Simulation summary

BaSrZrNbO6 (space group F-43m)
functional: SCAN
density of states within about 0.2 eV of the Fermi energy: 0.217 states/eV per atom

TiNbBr6 (space group Fm-3m), P = 1 GPa
functional: DFT-LDA
density of states within about 0.2 eV of the Fermi energy: 0.609 states/eV per atom
largest local spin magnetic moment μ_spin: 0.000 Bohr magnetons

B2 nickel monosilicide (space group Pm-3m)
functional: RPBE
density of states within about 0.2 eV of the Fermi energy: 0.339 states/eV per atom
mean carrier speed at the Fermi energy: 6.739 10⁵ m/s

TiMoSe4 (space group P-6m2), constrained to the WMoSe4 lattice
functional: DFT-LDA
density of states within about 0.2 eV of the Fermi energy: 0.282 states/eV per atom